Simulation summary

Crystal & Space group & Case & Functional & Electron affinity [eV] \\
\hline
monoclinic Hf3TiS8 & P2/m & two-dimensional structure, 1 layer & rev-vdW-DF2 & 5.77 \\